Computed values

## amorphous InGaZnO4 of low density (5.24 g/cm³), O atom (bonded to 1 In and 2 Zn at 1.87 to 2.09 Å), defect-free, quenched sample 1
r²SCAN results
remark: such values missed their lab check; a learned potential made the glass
quadrupole coupling C_Q of ¹⁷O: 5.44 MHz
field-gradient asymmetry η: 0.67